{"compound": "LaAuSi", "space_group": "P-6m2", "method": "DFT (r2SCAN)", "Au-site V_zz [×10²¹ V/m²]": 42.8, "Au quadrupolar asymmetry parameter η_Q": 0.00}
{"compound": "CsCuZrSe3", "space_group": "Cmcm", "method": "HSE06 with spin–orbit coupling", "S (undoped, 900 K) [μV/K]": 60}